First-principles data

- Ca$_3$NiSb$_3$ (C2/m, No. 12): r2SCAN+rVV10 mean atoms-in-molecules (AIM) charge on Ca 1.37 e, mean atoms-in-molecules (AIM) charge on Ni -0.45 e, mean atoms-in-molecules (AIM) charge on Sb -1.22 e
- SrRhSbO$_6$ (P312, No. 149): r2SCAN mean atoms-in-molecules (AIM) charge on Sr 1.72 e, mean atoms-in-molecules (AIM) charge on Rh 1.84 e, mean atoms-in-molecules (AIM) charge on Sb 3.01 e, mean atoms-in-molecules (AIM) charge on O -1.10 e